Calculated properties

| compound | space group | functional | Ba2Mg2As2O–Ba2Mg2P2O mixing energy (I4/mmm endmembers as reference) [meV per atom] |
|---|---|---|---|
| Ba4Mg4AsP3O2 | Amm2, orthorhombic | r²SCAN | 1.928 |